First-principles data

When a free pair of neutral beryllium and silver atoms (lowest electronic state found, spin-unrestricted) is calculated with scalar-relativistic r²SCAN, the number of unpaired electrons (nα − nβ) at r = 1.5 Å is 1, the number of unpaired electrons (nα − nβ) at r = 1.6 Å is 1, the number of unpaired electrons (nα − nβ) at r = 1.8 Å is 1 and the number of unpaired electrons (nα − nβ) at r = 2 Å is 1.
When an isolated pair of neutral Ar atoms (lowest electronic state found, spin-unrestricted) is calculated with scalar-relativistic r²SCAN, the number of unpaired electrons (nα − nβ) at r = 3.25 Å is 0.00.
We ran scalar-relativistic MP2 on a free pair of neutral technetium and platinum atoms (lowest electronic state found, spin-unrestricted) (remark: less sure, as one determinant describes the pair poorly; unlike r2SCAN's) and found that its number of unpaired electrons (nα − nβ) at r = 1.1 Å is 1.
When a free pair of neutral cadmium and antimony atoms (lowest electronic state found, spin-unrestricted) is calculated with scalar-relativistic r²SCAN, the number of unpaired electrons (nα − nβ) at r = 0.35 Å is 3, the number of unpaired electrons (nα − nβ) at r = 0.4 Å is 3, the number of unpaired electrons (nα − nβ) at r = 0.45 Å is 3, the number of unpaired electrons (nα − nβ) at r = 0.6 Å is 1, the number of unpaired electrons (nα − nβ) at r = 0.7 Å is 1 and the number of unpaired electrons (nα − nβ) at r = 0.8 Å is 1.
We ran scalar-relativistic CCSD(T) on an isolated pair of neutral Si and Pb atoms (lowest electronic state found, spin-unrestricted) (remark: less sure, as one determinant describes the pair poorly; unlike r2SCAN's) and found that its number of unpaired electrons (nα − nβ) at r = 0.6 Å is 0.00.
When a free pair of neutral phosphorus and copper atoms (lowest electronic state found, spin-unrestricted) is calculated with scalar-relativistic ωB97M-V (remark: unlike r2SCAN's), the number of unpaired electrons (nα − nβ) at r = 0.8 Å is 0.00.
We ran scalar-relativistic r²SCAN on an isolated pair of neutral V and Zn atoms (lowest electronic state found, spin-unrestricted) and found that its number of unpaired electrons (nα − nβ) at r = 2 Å is 5, its number of unpaired electrons (nα − nβ) at r = 2.2 Å is 5 and its number of unpaired electrons (nα − nβ) at r = 2.4 Å is 5.
We ran scalar-relativistic LDA on a free pair of neutral sodium and lead atoms (lowest electronic state found, spin-unrestricted) (remark: unlike r2SCAN's) and found that its number of unpaired electrons (nα − nβ) at r = 1.1 Å is 1.
When a free pair of neutral manganese and osmium atoms (lowest electronic state found, spin-unrestricted) is calculated with scalar-relativistic MP2 (remark: less sure, as one determinant describes the pair poorly; unlike r2SCAN's), the number of unpaired electrons (nα − nβ) at r = 1.5 Å is 1 and the number of unpaired electrons (nα − nβ) at r = 1.6 Å is 1.
We ran scalar-relativistic r²SCAN on an isolated pair of neutral Sr and Au atoms (lowest electronic state found, spin-unrestricted) and found that its number of unpaired electrons (nα − nβ) at r = 1.4 Å is 1, its number of unpaired electrons (nα − nβ) at r = 1.5 Å is 1, its number of unpaired electrons (nα − nβ) at r = 1.6 Å is 1, its number of unpaired electrons (nα − nβ) at r = 1.8 Å is 1, its number of unpaired electrons (nα − nβ) at r = 2 Å is 1 and its number of unpaired electrons (nα − nβ) at r = 2.2 Å is 1.
We ran scalar-relativistic MP2 on a free pair of neutral magnesium and barium atoms (lowest electronic state found, spin-unrestricted) (remark: less sure, as one determinant describes the pair poorly; unlike r2SCAN's) and found that its number of unpaired electrons (nα − nβ) at r = 3.25 Å is 0.00.
We ran scalar-relativistic PBE0 on a free pair of neutral rubidium and bismuth atoms (lowest electronic state found, spin-unrestricted) (remark: unlike r2SCAN's) and found that its number of unpaired electrons (nα − nβ) at r = 2.4 Å is 0.00.
We ran scalar-relativistic r²SCAN on a free pair of neutral tellurium and lutetium atoms (lowest electronic state found, spin-unrestricted) and found that its number of unpaired electrons (nα − nβ) at r = 0.4 Å is 1, its number of unpaired electrons (nα − nβ) at r = 0.45 Å is 1, its number of unpaired electrons (nα − nβ) at r = 0.5 Å is 1, its number of unpaired electrons (nα − nβ) at r = 0.6 Å is 1, its number of unpaired electrons (nα − nβ) at r = 0.7 Å is 1 and its number of unpaired electrons (nα − nβ) at r = 0.8 Å is 1.
When a free pair of neutral potassium and platinum atoms (lowest electronic state found, spin-unrestricted) is calculated with scalar-relativistic r²SCAN, the number of unpaired electrons (nα − nβ) at r = 1.3 Å is 1, the number of unpaired electrons (nα − nβ) at r = 1.4 Å is 1, the number of unpaired electrons (nα − nβ) at r = 1.5 Å is 1, the number of unpaired electrons (nα − nβ) at r = 1.6 Å is 1, the number of unpaired electrons (nα − nβ) at r = 1.8 Å is 1 and the number of unpaired electrons (nα − nβ) at r = 2 Å is 1.
We ran scalar-relativistic r²SCAN on a free pair of neutral chlorine and arsenic atoms (lowest electronic state found, spin-unrestricted) and found that its number of unpaired electrons (nα − nβ) at r = 1.1 Å is 2, its number of unpaired electrons (nα − nβ) at r = 1.2 Å is 2, its number of unpaired electrons (nα − nβ) at r = 1.3 Å is 2, its number of unpaired electrons (nα − nβ) at r = 1.4 Å is 2, its number of unpaired electrons (nα − nβ) at r = 1.5 Å is 2 and its number of unpaired electrons (nα − nβ) at r = 1.6 Å is 2.
We ran scalar-relativistic r²SCAN on a free pair of neutral sulfur and tungsten atoms (lowest electronic state found, spin-unrestricted) and found that its number of unpaired electrons (nα − nβ) at r = 1.2 Å is 2 and its number of unpaired electrons (nα − nβ) at r = 2 Å is 4.
We ran scalar-relativistic r²SCAN on a free pair of neutral nickel and zinc atoms (lowest electronic state found, spin-unrestricted) and found that its number of unpaired electrons (nα − nβ) at r = 1.5 Å is 0.00, its number of unpaired electrons (nα − nβ) at r = 1.6 Å is 0.00, its number of unpaired electrons (nα − nβ) at r = 1.8 Å is 2, its number of unpaired electrons (nα − nβ) at r = 2 Å is 2 and its number of unpaired electrons (nα − nβ) at r = 2.2 Å is 2.
We ran scalar-relativistic r²SCAN on a free pair of neutral tin and bismuth atoms (lowest electronic state found, spin-unrestricted) and found that its number of unpaired electrons (nα − nβ) at r = 0.4 Å is 3, its number of unpaired electrons (nα − nβ) at r = 0.45 Å is 3, its number of unpaired electrons (nα − nβ) at r = 0.5 Å is 1, its number of unpaired electrons (nα − nβ) at r = 0.6 Å is 3, its number of unpaired electrons (nα − nβ) at r = 0.7 Å is 3 and its number of unpaired electrons (nα − nβ) at r = 0.8 Å is 3.
We ran scalar-relativistic r²SCAN on an isolated pair of neutral Hg atoms (lowest electronic state found, spin-unrestricted) and found that its number of unpaired electrons (nα − nβ) at r = 0.45 Å is 2, its number of unpaired electrons (nα − nβ) at r = 0.6 Å is 2, its number of unpaired electrons (nα − nβ) at r = 0.7 Å is 2, its number of unpaired electrons (nα − nβ) at r = 0.8 Å is 2, its number of unpaired electrons (nα − nβ) at r = 0.9 Å is 2 and its number of unpaired electrons (nα − nβ) at r = 1 Å is 2.
We ran scalar-relativistic ωB97M-V on an isolated pair of neutral Pd and Hg atoms (lowest electronic state found, spin-unrestricted) (remark: unlike r2SCAN's) and found that its number of unpaired electrons (nα − nβ) at r = 0.5 Å is 2 and its number of unpaired electrons (nα − nβ) at r = 1 Å is 0.00.
We ran scalar-relativistic r²SCAN on a free pair of neutral molybdenum and rhenium atoms (lowest electronic state found, spin-unrestricted) and found that its number of unpaired electrons (nα − nβ) at r = 1 Å is 1, its number of unpaired electrons (nα − nβ) at r = 1.1 Å is 1, its number of unpaired electrons (nα − nβ) at r = 1.2 Å is 1, its number of unpaired electrons (nα − nβ) at r = 1.3 Å is 1, its number of unpaired electrons (nα − nβ) at r = 1.4 Å is 1 and its number of unpaired electrons (nα − nβ) at r = 1.5 Å is 1.
We ran scalar-relativistic r²SCAN on an isolated pair of neutral Na and Ta atoms (lowest electronic state found, spin-unrestricted) and found that its number of unpaired electrons (nα − nβ) at r = 0.25 Å is 2, its number of unpaired electrons (nα − nβ) at r = 0.3 Å is 2, its number of unpaired electrons (nα − nβ) at r = 0.35 Å is 2, its number of unpaired electrons (nα − nβ) at r = 0.4 Å is 2, its number of unpaired electrons (nα − nβ) at r = 0.45 Å is 2 and its number of unpaired electrons (nα − nβ) at r = 0.5 Å is 2.
When a free pair of neutral titanium and mercury atoms (lowest electronic state found, spin-unrestricted) is calculated with scalar-relativistic Hartree-Fock (remark: unlike r2SCAN's), the number of unpaired electrons (nα − nβ) at r = 2.6 Å is 2.
When an isolated pair of neutral Tc and Bi atoms (lowest electronic state found, spin-unrestricted) is calculated with scalar-relativistic r²SCAN (remark: spin-contaminated, so the true ground state's may differ), the number of unpaired electrons (nα − nβ) at r = 0.5 Å is 0.00, the number of unpaired electrons (nα − nβ) at r = 2 Å is 2, the number of unpaired electrons (nα − nβ) at r = 2.2 Å is 4 and the number of unpaired electrons (nα − nβ) at r = 2.4 Å is 4.
When a free pair of neutral vanadium and niobium atoms (lowest electronic state found, spin-unrestricted) is calculated with scalar-relativistic PBE0 (remark: unlike r2SCAN's), the number of unpaired electrons (nα − nβ) at r = 1.8 Å is 2.
When an isolated neutral Xe–Xe atom pair (lowest electronic state found, spin-unrestricted) is calculated with scalar-relativistic PBE0 (remark: unlike r2SCAN's), the number of unpaired electrons (nα − nβ) at r = 0.6 Å is 4.
We ran scalar-relativistic CCSD(T) on a free pair of neutral beryllium and copper atoms (lowest electronic state found, spin-unrestricted) (remark: unlike r2SCAN's) and found that its number of unpaired electrons (nα − nβ) at r = 0.25 Å is 1, its number of unpaired electrons (nα − nβ) at r = 0.3 Å is 1, its number of unpaired electrons (nα − nβ) at r = 0.35 Å is 1 and its number of unpaired electrons (nα − nβ) at r = 0.6 Å is 1.
When an isolated pair of neutral Cu and Sb atoms (lowest electronic state found, spin-unrestricted) is calculated with scalar-relativistic r²SCAN, the number of unpaired electrons (nα − nβ) at r = 0.8 Å is 0.00, the number of unpaired electrons (nα − nβ) at r = 0.9 Å is 0.00, the number of unpaired electrons (nα − nβ) at r = 1 Å is 0.00, the number of unpaired electrons (nα − nβ) at r = 1.1 Å is 2, the number of unpaired electrons (nα − nβ) at r = 1.2 Å is 2 and the number of unpaired electrons (nα − nβ) at r = 1.3 Å is 2.
When an isolated pair of neutral C and V atoms (lowest electronic state found, spin-unrestricted) is calculated with scalar-relativistic r²SCAN, the number of unpaired electrons (nα − nβ) at r = 0.35 Å is 1, the number of unpaired electrons (nα − nβ) at r = 0.4 Å is 1, the number of unpaired electrons (nα − nβ) at r = 0.45 Å is 1, the number of unpaired electrons (nα − nβ) at r = 0.5 Å is 3, the number of unpaired electrons (nα − nβ) at r = 0.6 Å is 3 and the number of unpaired electrons (nα − nβ) at r = 0.7 Å is 3.
When a free pair of neutral fluorine and molybdenum atoms (lowest electronic state found, spin-unrestricted) is calculated with scalar-relativistic ωB97M-V (remark: unlike r2SCAN's), the number of unpaired electrons (nα − nβ) at r = 1.4 Å is 3.
We ran scalar-relativistic r²SCAN on a free pair of neutral helium and yttrium atoms (lowest electronic state found, spin-unrestricted) and found that its number of unpaired electrons (nα − nβ) at r = 0.3 Å is 3, its number of unpaired electrons (nα − nβ) at r = 0.35 Å is 3, its number of unpaired electrons (nα − nβ) at r = 0.4 Å is 3, its number of unpaired electrons (nα − nβ) at r = 0.45 Å is 3, its number of unpaired electrons (nα − nβ) at r = 0.5 Å is 3 and its number of unpaired electrons (nα − nβ) at r = 0.6 Å is 3.
When a free pair of neutral copper and lanthanum atoms (lowest electronic state found, spin-unrestricted) is calculated with scalar-relativistic Hartree-Fock (remark: unlike r2SCAN's), the number of unpaired electrons (nα − nβ) at r = 0.3 Å is 2, the number of unpaired electrons (nα − nβ) at r = 0.35 Å is 2 and the number of unpaired electrons (nα − nβ) at r = 0.4 Å is 2.